First-principles data

LaHBrI (P6_3mc) / r²SCAN+D3(BJ) / atomic volume 27.8 Å³ per atom
VRu3 (P63/mmc) / HSE06 / atomic volume 13.2 Å³ per atom
MgBeO2 (Cm) / PET-OMAD-S (machine-learned potential) / atomic volume 9.2 Å³ per atom
BaAl2C2 (P-3m1) / r²SCAN / atomic volume 15.3 Å³ per atom